When the gas-phase dissociative electron attachment e⁻ + Nb(NtBu)(OH)2 → Nb(OH)2⁻ + NtBu is calculated with B2GP-PLYP-D3(BJ)//ωB97X-D3(BJ) (remark: not checked against measurements; spin-contaminated), the thermochemical threshold energy at 0 K is 5.10 eV.